First-principles data

A substitutional N impurity at the O site (N_O) (site 1 of 5) in Mg2B2O5 (magnesium pyroborate) (No. 2) (5% N-doped) was studied in PBE0@PBE (remark: doubtful), where its computed widest gap near the Fermi level equals 3.925 eV.

Within PBEsol, a neutral vacancy on the Ga sublattice (V_Ga) (site 4 of 5) in ordered Ga0.625Al0.375As (No. 156) (supercell size: 48 atoms) is found to have a largest spin moment on one atom of 0.110 μB.

Within PBE+D3(BJ), WMoS3Se (Cm) is found to have a formation energy of -0.90 eV per atom.

Within HSE06, a (10-10) film of CdSe (cadmium selenide) (about 8 Å thick, with sulfur in place of the outermost selenium) is found to have an ionization potential of 6.55 eV.

AgB6LuMg (No. 38) was studied in PET-OMAD-S (machine-learned potential), where its volume equals 10.1 Å³ per atom.

MoN2Ta (No. 164) was studied in PBEsol, where its formation energy equals -0.89 eV per atom.

CGeSi2 (No. 156) was studied in GFN1-xTB (tight binding), where its density of states within about 0.4 eV of the Fermi level equals 0.175 states/eV per atom.

Within PBE, a (100)-oriented ordered Zr0.5Ti0.5Si surface (No. 31) (thickness t = 3.7 Å) is found to have a surface energy of 1.88 J/m².

Within HSE06+D3(BJ), a sheet of Bi3SbTe6 (No. 8) (1L nanosheet) is found to have an electron affinity of 4.24 eV.

The (11-20) surface of L11 NiCu (R-3m) (3.7 Å film) was studied in PET-OMat-S (machine-learned potential), where its surface energy equals 2.14 J/m².

A neutral vacancy on the Cd sublattice (V_Cd) in CdN2Zr (No. 166) (supercell size: 28 atoms) was studied in PBEsol, where its mean outward shift of the defect site's first shell of neighbours equals 0.068 Å and its largest shift of a host atom equals 0.088 Å.

HfNi2Si2 (No. 139) was studied in PW91 (remark: doubtful: it includes the strain energy of another functional's geometry), where its formation energy equals -0.74 eV per atom.

A (010) film of AlAs3GaIn (t_film ≈ 10 Å, surface ∥ parent {100}_tet, P replacing the outermost As) was studied in PW91, where its ionization potential equals 5.15 eV.

A sheet of HfS4V (No. 10) (2-layer) was studied in PBE+D3(BJ), where its density of states within about 0.2 eV of the Fermi level equals 0.457 states/eV per atom, its spin polarisation near the Fermi level equals 91.47 % and its largest spin moment on one atom equals 1.022 μB.

Within PBEsol, the (100) face of Ta2O5 (tantalum pentoxide) (No. 65) (thickness t = 7.7 Å) is found to have an electron affinity of 4.01 eV. In experiments on Ta2O5 (phase not stated), the electron affinity is 3.3 eV.

A substitutional I impurity at the S site (I_S) (site 3 of 5) in ordered Hf0.75Zr0.25S1.25Se0.75 (No. 6) (on 1 of 10 sublattice sites) was studied in PBE+D3(BJ), where its computed widest gap near the Fermi level equals 0.413 eV and its computed gap between filled and empty levels equals 0.000 eV.